Simulation summary

hexagonal barium vanadium sulfide was studied in r²SCAN, where its density equals 4.21 g/cm³, its energy above competing phases equals 45 meV/atom, its cohesive energy equals 4.75 eV/atom and its states at Fermi level equals 0.43 per eV per atom. As measured, it has a density of 4.28 g/cm³ (hexagonal, X-ray diffraction).

Within rev-vdW-DF2, Pt2Ga3 (P-3m1) is found to have a density of 11.87 g/cm³ and a states at Fermi level of 0.218 per eV per atom.

PbHfCl₆ (P3̄1c) was studied in r2SCAN+rVV10, where its energy of formation equals -1.9 eV per atom.

Within r²SCAN, barium tetraborate (P2/c) is found to have a density of 3.22 g/cm³ and a cohesive energy of 6.62 eV/atom. Experimentally, BaB4O7 (monoclinic, P21/c) has a density of 3.57 g/cm³ (single crystal).

3R-Lu₂CCl₂ was studied in G0W0@r2SCAN, where its least direct gap by G0W0 from r2SCAN equals 2.06 eV and its excess of the least direct gap over the band gap by G0W0 from r2SCAN equals 0.11 eV.

RbK2CoF6 (R-3m) (no spin) was studied in r2SCAN+U, where its energy of formation equals -2.7 eV per atom.

CaOs₂Si₂ (I4/mmm) was studied in GGA-PBEsol, where its logarithmic mean energy of the phonons that couple equals 17.3 meV and its product of λ and the phonons' mean square energy equals 152 meV².

TlTaCl₆ (R3̄) was studied in r2SCAN+rVV10, where its volume equals 26 Å³ per atom.